KAsO3 (P212121, #19) | r²SCAN | vibrational free energy F_vib at T = 50 K 64 meV per atom | vibrational free energy F_vib at T = 100 K 60 meV per atom | vibrational free energy F_vib at T = 200 K 45 meV per atom | vibrational free energy F_vib at T = 298 K 22 meV per atom | vibrational free energy F_vib at T = 600 K -85 meV per atom | vibrational free energy F_vib at T = 1000 K -281 meV per atom
NbBO4 (I41/amd, #141) | r²SCAN | vibrational free energy F_vib at T = 50 K 101 meV per atom | vibrational free energy F_vib at T = 100 K 101 meV per atom | vibrational free energy F_vib at T = 200 K 97 meV per atom | vibrational free energy F_vib at T = 298 K 88 meV per atom | vibrational free energy F_vib at T = 600 K 32 meV per atom | vibrational free energy F_vib at T = 1000 K -92 meV per atom
CoZnO3 (C2/c, #15) | r2SCAN+U | vibrational free energy F_vib at T = 50 K 74 meV per atom | vibrational free energy F_vib at T = 100 K 73 meV per atom | vibrational free energy F_vib at T = 200 K 65 meV per atom | vibrational free energy F_vib at T = 298 K 51 meV per atom | vibrational free energy F_vib at T = 600 K -26 meV per atom | vibrational free energy F_vib at T = 1000 K -183 meV per atom
PrNaO2 (I41/amd, #141) | r²SCAN | vibrational free energy F_vib at T = 50 K 46 meV per atom | vibrational free energy F_vib at T = 100 K 44 meV per atom | vibrational free energy F_vib at T = 200 K 31 meV per atom | vibrational free energy F_vib at T = 298 K 9 meV per atom | vibrational free energy F_vib at T = 600 K -100 meV per atom | vibrational free energy F_vib at T = 1000 K -301 meV per atom
half-Heusler BiNiLu | r²SCAN | vibrational free energy F_vib at T = 50 K 23 meV per atom | vibrational free energy F_vib at T = 100 K 17 meV per atom | vibrational free energy F_vib at T = 200 K -7 meV per atom | vibrational free energy F_vib at T = 298 K -43 meV per atom | vibrational free energy F_vib at T = 600 K -196 meV per atom | vibrational free energy F_vib at T = 1000 K -460 meV per atom
C10H14CdN4O4 (P-1, #2) | r2SCAN+rVV10 | vibrational free energy F_vib at T = 50 K 205 meV per atom | vibrational free energy F_vib at T = 100 K 204 meV per atom | vibrational free energy F_vib at T = 200 K 197 meV per atom | vibrational free energy F_vib at T = 298 K 186 meV per atom | vibrational free energy F_vib at T = 600 K 135 meV per atom | vibrational free energy F_vib at T = 1000 K 29 meV per atom
epsilon-VO5P (Cc, #9) | r²SCAN | vibrational free energy F_vib at T = 50 K 94 meV per atom | vibrational free energy F_vib at T = 100 K 93 meV per atom | vibrational free energy F_vib at T = 200 K 86 meV per atom | vibrational free energy F_vib at T = 298 K 73 meV per atom | vibrational free energy F_vib at T = 600 K 4 meV per atom | vibrational free energy F_vib at T = 1000 K -139 meV per atom
AlFe4VSi2 (R-3m, #166) | r²SCAN | vibrational free energy F_vib at T = 50 K 57 meV per atom | vibrational free energy F_vib at T = 100 K 57 meV per atom | vibrational free energy F_vib at T = 200 K 50 meV per atom | vibrational free energy F_vib at T = 298 K 35 meV per atom | vibrational free energy F_vib at T = 600 K -49 meV per atom | vibrational free energy F_vib at T = 1000 K -217 meV per atom
CaP2N4 (Cc, #9) | r²SCAN | vibrational free energy F_vib at T = 50 K 104 meV per atom | vibrational free energy F_vib at T = 100 K 103 meV per atom | vibrational free energy F_vib at T = 200 K 98 meV per atom | vibrational free energy F_vib at T = 298 K 88 meV per atom | vibrational free energy F_vib at T = 600 K 27 meV per atom | vibrational free energy F_vib at T = 1000 K -102 meV per atom
chalcopyrite MgSiP2 (I-42d) | r²SCAN | vibrational free energy F_vib at T = 50 K 55 meV per atom | vibrational free energy F_vib at T = 100 K 53 meV per atom | vibrational free energy F_vib at T = 200 K 43 meV per atom | vibrational free energy F_vib at T = 298 K 25 meV per atom | vibrational free energy F_vib at T = 600 K -70 meV per atom | vibrational free energy F_vib at T = 1000 K -253 meV per atom
CdMgTe2 (P3m1, #156) | r2SCAN+rVV10 | vibrational free energy F_vib at T = 50 K 22 meV per atom | vibrational free energy F_vib at T = 100 K 15 meV per atom | vibrational free energy F_vib at T = 200 K -13 meV per atom | vibrational free energy F_vib at T = 298 K -53 meV per atom | vibrational free energy F_vib at T = 600 K -217 meV per atom | vibrational free energy F_vib at T = 1000 K -495 meV per atom
ZnAl2Se2S2 (C2) | r²SCAN | vibrational free energy F_vib at T = 50 K 43 meV per atom | vibrational free energy F_vib at T = 100 K 39 meV per atom | vibrational free energy F_vib at T = 200 K 24 meV per atom | vibrational free energy F_vib at T = 298 K -1 meV per atom | vibrational free energy F_vib at T = 600 K -118 meV per atom | vibrational free energy F_vib at T = 1000 K -331 meV per atom
NpOCl4 (I4/m, #87) | r2SCAN+rVV10 | vibrational free energy F_vib at T = 50 K 34 meV per atom | vibrational free energy F_vib at T = 100 K 28 meV per atom | vibrational free energy F_vib at T = 200 K 6 meV per atom | vibrational free energy F_vib at T = 298 K -26 meV per atom | vibrational free energy F_vib at T = 600 K -166 meV per atom | vibrational free energy F_vib at T = 1000 K -411 meV per atom
Zn4TeSe2S (I-42m, #121) | r²SCAN | vibrational free energy F_vib at T = 50 K 29 meV per atom | vibrational free energy F_vib at T = 100 K 24 meV per atom | vibrational free energy F_vib at T = 200 K 4 meV per atom | vibrational free energy F_vib at T = 298 K -28 meV per atom | vibrational free energy F_vib at T = 600 K -169 meV per atom | vibrational free energy F_vib at T = 1000 K -414 meV per atom
Gd3CCl3 (I4132) | r²SCAN | vibrational free energy F_vib at T = 50 K 33 meV per atom | vibrational free energy F_vib at T = 100 K 29 meV per atom | vibrational free energy F_vib at T = 200 K 10 meV per atom | vibrational free energy F_vib at T = 298 K -19 meV per atom | vibrational free energy F_vib at T = 600 K -151 meV per atom | vibrational free energy F_vib at T = 1000 K -386 meV per atom
RhZnF6 (P-31c, #163) | r²SCAN | vibrational free energy F_vib at T = 50 K 53 meV per atom | vibrational free energy F_vib at T = 100 K 50 meV per atom | vibrational free energy F_vib at T = 200 K 39 meV per atom | vibrational free energy F_vib at T = 298 K 18 meV per atom | vibrational free energy F_vib at T = 600 K -84 meV per atom | vibrational free energy F_vib at T = 1000 K -276 meV per atom
La3O4Br (Cmcm) | r²SCAN | vibrational free energy F_vib at T = 50 K 43 meV per atom | vibrational free energy F_vib at T = 100 K 40 meV per atom | vibrational free energy F_vib at T = 200 K 23 meV per atom | vibrational free energy F_vib at T = 298 K -3 meV per atom | vibrational free energy F_vib at T = 600 K -122 meV per atom | vibrational free energy F_vib at T = 1000 K -339 meV per atom
Ba2BiSbO6 (R-3) | r²SCAN | vibrational free energy F_vib at T = 50 K 47 meV per atom | vibrational free energy F_vib at T = 100 K 44 meV per atom | vibrational free energy F_vib at T = 200 K 28 meV per atom | vibrational free energy F_vib at T = 298 K 2 meV per atom | vibrational free energy F_vib at T = 600 K -114 meV per atom | vibrational free energy F_vib at T = 1000 K -326 meV per atom
LaP5O14 (P21/c, #14) | r²SCAN | vibrational free energy F_vib at T = 50 K 99 meV per atom | vibrational free energy F_vib at T = 100 K 98 meV per atom | vibrational free energy F_vib at T = 200 K 89 meV per atom | vibrational free energy F_vib at T = 298 K 75 meV per atom | vibrational free energy F_vib at T = 600 K 2 meV per atom | vibrational free energy F_vib at T = 1000 K -146 meV per atom
RuLaGe3 (I4mm, #107) | r²SCAN | vibrational free energy F_vib at T = 50 K 28 meV per atom | vibrational free energy F_vib at T = 100 K 23 meV per atom | vibrational free energy F_vib at T = 200 K 2 meV per atom | vibrational free energy F_vib at T = 298 K -30 meV per atom | vibrational free energy F_vib at T = 600 K -172 meV per atom | vibrational free energy F_vib at T = 1000 K -419 meV per atom
NaSmTe2 (R-3m) | r2SCAN+rVV10 | vibrational free energy F_vib at T = 50 K 18 meV per atom | vibrational free energy F_vib at T = 100 K 11 meV per atom | vibrational free energy F_vib at T = 200 K -18 meV per atom | vibrational free energy F_vib at T = 298 K -58 meV per atom | vibrational free energy F_vib at T = 600 K -227 meV per atom | vibrational free energy F_vib at T = 1000 K -510 meV per atom
Cr2AgTe4 (Fd-3m, #227) | r2SCAN+rVV10 | vibrational free energy F_vib at T = 50 K 24 meV per atom | vibrational free energy F_vib at T = 100 K 18 meV per atom | vibrational free energy F_vib at T = 200 K -6 meV per atom | vibrational free energy F_vib at T = 298 K -42 meV per atom | vibrational free energy F_vib at T = 600 K -196 meV per atom | vibrational free energy F_vib at T = 1000 K -460 meV per atom
GaCa6N5 (P63/mcm, #193) | r²SCAN | vibrational free energy F_vib at T = 50 K 53 meV per atom | vibrational free energy F_vib at T = 100 K 52 meV per atom | vibrational free energy F_vib at T = 200 K 41 meV per atom | vibrational free energy F_vib at T = 298 K 22 meV per atom | vibrational free energy F_vib at T = 600 K -77 meV per atom | vibrational free energy F_vib at T = 1000 K -264 meV per atom
TiOF2 (C2221, #20) | r2SCAN+rVV10 | vibrational free energy F_vib at T = 50 K 65 meV per atom | vibrational free energy F_vib at T = 100 K 64 meV per atom | vibrational free energy F_vib at T = 200 K 55 meV per atom | vibrational free energy F_vib at T = 298 K 39 meV per atom | vibrational free energy F_vib at T = 600 K -48 meV per atom | vibrational free energy F_vib at T = 1000 K -218 meV per atom